crystal  space group  method  result
orthorhombic CaAg  Pnma, orthorhombic  r2SCAN  n(Ag 4d) per atom summed over filled states 9.9; DOS-weighted average of E − EF over occupied Ag 4d states -5.12 eV
La5In  P-62m  r2SCAN  n(In 5p) per atom summed over filled states 2.0; DOS-weighted average of E − EF over occupied In 5p states -1.48 eV
triclinic C₂₀H₁₀ClN₅OS  P1̄, triclinic  r²SCAN+rVV10  n(C 2p) per atom summed over filled states 2.6; centre of gravity of the occupied C 2p states with respect to the top of the valence band -5.03 eV; n(H 1s) per atom summed over filled states 0.6; centre of gravity of the occupied H 1s states with respect to the top of the valence band -6.07 eV; n(O 2p) per atom summed over filled states 4.6; centre of gravity of the occupied O 2p states with respect to the top of the valence band -3.72 eV
AuInF6  P41212  r2SCAN  n(Au 5d) per atom summed over filled states 8.6; centre of gravity of the occupied Au 5d states with respect to the top of the valence band -2.52 eV; n(In 5s) per atom summed over filled states 0.4; centre of gravity of the occupied In 5s states with respect to the top of the valence band -5.09 eV; n(In 5p) per atom summed over filled states 0.5; centre of gravity of the occupied In 5p states with respect to the top of the valence band -3.44 eV